Compound, Symmetry, Functional, Band gap of the r2SCAN run from which G0W0 starts [eV]
In2SnTe, I-42d, derived from DFT (r2SCAN), 0.13
kesterite Ag2ZnGeS4, -, derived from DFT (r2SCAN), 1.46
Zn3BeSe4, I-42m, derived from DFT (r2SCAN), 2.53
Al2GeTe, I-42d, derived from DFT (r2SCAN), 1.35
Zn2Sb2O7, Fd-3m, derived from DFT (r2SCAN), 2.12
Ca9Cu2Zn4O14, C2/m, derived from DFT (r2SCAN), 2.53
pyrochlore scandium disilicate, Fd-3m, derived from DFT (r2SCAN), 4.35
CaIn2Cl4, Pbam, derived from DFT (r2SCAN), 2.58